[the study of adsorption in HSE06+D4 (starting from r²SCAN+rVV10's structures)] tetragonal SnBeCu2Te4 (I-4), (1 1 0) surface plane: S* adsorption energy ΔE_ads (hybrid DFT, HSE06+D4) = -0.27 eV
[the study of adsorption in HSE06+D4 (starting from r²SCAN's structures)] monoclinic Cu7Li5 (C2/m), (0 1 0) surface plane: S* adsorption energy ΔE_ads (hybrid DFT, HSE06+D4) = -2.75 eV
[the study of adsorption in HSE06+D4 (starting from r²SCAN+rVV10's structures)] orthorhombic InScTe3 (Cmc21), (0 1 0) surface plane: S* adsorption energy ΔE_ads (hybrid DFT, HSE06+D4) = 0.95 eV
[the study of adsorption in HSE06+D4 (starting from r²SCAN+rVV10's structures)] cubic BeZn3Te4 (P-43m), (1 0 0) surface plane: S* adsorption energy ΔE_ads (hybrid DFT, HSE06+D4) = 0.33 eV
[the study of adsorption in HSE06+D4 (starting from r²SCAN's structures)] orthorhombic Cu2SiS3 (Cmc21), (1 0 0) surface plane: S* adsorption energy ΔE_ads (hybrid DFT, HSE06+D4) = 1.30 eV
[the study of adsorption in HSE06+D4 (starting from r²SCAN's structures)] orthorhombic Ag11Ba3 (Immm), (1 2 3) surface plane: S* adsorption energy ΔE_ads (hybrid DFT, HSE06+D4) = -2.02 eV
[the study of adsorption in HSE06+D4 (starting from r²SCAN's structures)] rhombohedral Al5Ag12Ca2 (R-3m), (10-11) surface plane: S* adsorption energy ΔE_ads (hybrid DFT, HSE06+D4) = -2.48 eV
[the study of adsorption in HSE06+D4 (starting from r²SCAN's structures)] chalcopyrite BeGeAs2, (1 1 0) surface plane: S* adsorption energy ΔE_ads (hybrid DFT, HSE06+D4) = -0.41 eV, oxygen adsorption energy minus sulfur adsorption energy using HSE06 with the D4 dispersion correction = 0.294 eV
[the study of adsorption in HSE06+D4 (starting from r²SCAN+rVV10's structures)] Hg3CdTe4 (P-43m), (110) surface (remark: on one of two sides that nearly tie): S* adsorption energy ΔE_ads (hybrid DFT, HSE06+D4) = 0.68 eV, oxygen adsorption energy minus sulfur adsorption energy using HSE06 with the D4 dispersion correction = 1.561 eV
[the study of adsorption in HSE06+D4 (starting from r²SCAN's structures)] hexagonal AlCu5 (P-62m), (0001) surface plane: S* adsorption energy ΔE_ads (hybrid DFT, HSE06+D4) = -1.55 eV
[the study of adsorption in HSE06+D4 (starting from r²SCAN's structures)] lautite (CuAsS), (3 0 1) surface plane: S* adsorption energy ΔE_ads (hybrid DFT, HSE06+D4) = 0.07 eV
[the study of adsorption in HSE06+D4 (starting from r²SCAN's structures)] rhombohedral InAg3Ca4 (R-3m), (11-20) surface plane: S* adsorption energy ΔE_ads (hybrid DFT, HSE06+D4) = -2.31 eV
[the study of adsorption in HSE06+D4 (starting from r²SCAN's structures)] cubic Pt3Li3As2 (I213), (1 1 0) surface plane: S* adsorption energy ΔE_ads (hybrid DFT, HSE06+D4) = -1.239 eV
[the study of adsorption in HSE06+D4 (starting from r²SCAN's structures)] PtCu3 (Pm-3m), (111) surface: S* adsorption energy ΔE_ads (hybrid DFT, HSE06+D4) = -1.22 eV
[the study of adsorption in HSE06+D4 (starting from r²SCAN+rVV10's structures)] orthorhombic SnCaBa (Pnma), (1 0 1) surface plane: S* adsorption energy ΔE_ads (hybrid DFT, HSE06+D4) = -2.44 eV
[the study of adsorption in HSE06+D4 (starting from r²SCAN's structures)] luzonite-type Ga0.75Al0.25As, (1 0 0) surface plane: S* adsorption energy ΔE_ads (hybrid DFT, HSE06+D4) = -0.02 eV
[the study of adsorption in HSE06+D4 (starting from r²SCAN+rVV10's structures)] CaHg2Te3 (Cc), (010) surface: S* adsorption energy ΔE_ads (hybrid DFT, HSE06+D4) = -0.11 eV